{"compound": "(100)-oriented Mg2Cd3Se5 surface", "space_group": "I-4m2", "system": "top layer Mg2Cd3Se5, then Mg2Cd3Se5, from the bulk band edges", "method": "HSE06", "ionization potential [eV]": 6.5}
{"compound": "(101)-oriented Ca3Mn2O6 surface", "space_group": "I4/mmm", "system": "top layer MnO, then O, from the bulk band edges", "method": "r2SCAN+U", "ionization potential [eV]": 4.2}
{"compound": "CaGa2As2", "space_group": "P63/mmc", "system": "Te on As's site, in the growth that favours it most", "method": "r2SCAN with HSE06 band edges", "remark": "further charges may be stable", "defect formation energy of the +1 charge state for EF at the valence band edge [eV]": 1.58, "defect formation energy of the -1 charge state for EF at the valence band edge [eV]": 2.44}
{"compound": "alpha-KHF2", "system": "S substituting for F (SF)", "method": "r2SCAN with HSE06 band edges", "remark": "further charges may be stable", "PL band width W(300 K) for hole capture by the -1 state [eV]": 0.90}